Calculated properties

crystal  system  method  zero-point energy EZP [eV]
gaseous Ge(allyl)Me3⁺  doublet, cation of: (allyl)trimethylgermane  ωB97X-D3(BJ)  4.911
gaseous Ge(NMe2)3⁻  singlet, anion of: tris(dimethylamido)germanium  ωB97X-D3(BJ)  6.638
gaseous InH2Br  name: bromodihydridoindium  ωB97X-D3(BJ)  0.349
gaseous Mg(allyl)⁺  singlet, cation of: (allyl)magnesium  ωB97X-D3(BJ)  1.874